DD-PBE0 on HSE06 geometries gives Li on Ga's site next to interstitial Be in wurtzite GaN in P63mc (charge +1, spin 1/2, about Cs symmetry, nucleus: N with 4 Ga at 1.94 to 1.95 Å, 2.97 Å from the atom with the most spin, mean of 2 alike) an a_iso(¹⁴N) of 2.89 MHz, a ¹⁴N dipolar HFCC A_dip (A∥ = A_iso + 2A_dip) of 3.01 MHz, a ¹⁴N nuclear quadrupole coupling constant of 0.29 MHz and a Voronoi spin population of the atom of 0.053 electrons.
PBEsol on HSE06 geometries predicts that Y at the Al position next to an Al-site vacancy (Y_{Al}–V_{Al}) in wurtzite AlN (charge 0, spin 3/2, about Cs symmetry, nucleus: N with 2 Al at 1.82 Å and 1 Y at 2.16 Å, 3.29 Å from the atom with the most spin) has an a_iso(¹⁴N) of 6.11 MHz, a ¹⁴N dipolar HFCC A_dip (A∥ = A_iso + 2A_dip) of 9.39 MHz, a ¹⁴N nuclear quadrupole coupling constant of 5.16 MHz and a Voronoi spin population of the atom of 0.646 electrons.